Simulation summary

- deposition of solid Mo from gaseous MoO2Br2 and CH3CH2OH by MoO2Br2 + 3 CH3CH2OH → Mo + 3 CH3CHO + 2 HBr + 2 H2O, with all other species gaseous: optB88-vdW//rev-vdW-DF2 (remark: this method missed its lab check, putting depositions too far uphill) electronic reaction energy 3.49 eV, reaction free energy with each gas at 1 bar (200 °C) 0.95 eV, reaction free energy with each gas at 1 bar (300 °C) 0.52 eV, reaction free energy with each gas at 1 bar (400 °C) 0.08 eV
- gallium nitride, complex formed by H in an interstitial position and a native N interstitial, charge 0, C1 symmetry, atom: the defect's H, with 1 N as neighbours: DFT-r2SCAN distance H···N (to the nearest acceptor that the N-H faces) 2.11 Å, distance N···N (to the nearest acceptor that the N-H faces) 3.01 Å, angle N-H···N (to the nearest acceptor that the N-H faces) 146 degrees
- Ruddlesden-Popper Ca2ZrO4, (001) film at 0% biaxial strain, space group Pbca, the ideal Ruddlesden-Popper cell's axes a ≤ b: DFT-PBEsol (remark: not checked against measurements) lattice constant a 4.042 Å, lattice constant b 4.042 Å, lattice constant c 11.757 Å, volume per formula unit 96.05 Å³, mean bond angle at the anions that join octahedra 146.9 degrees
- near-surface diffusion of C deeper into Al/Co-terminated CoAl(110), 1.5 C/nm², most stable surface site → most stable subsurface site within the top 2.15 Å: r2SCAN+rVV10 + harmonic transition-state theory on rescaled rev-vdW-DF2 geometries and vibrations (remark: not checked against measurements; the slab may have a lower magnetic state) log10 of the rate constant in s⁻¹ (200 °C) -2.7, log10 of the rate constant in s⁻¹ (300 °C) 0.0, log10 of the rate constant in s⁻¹ (400 °C) 2.0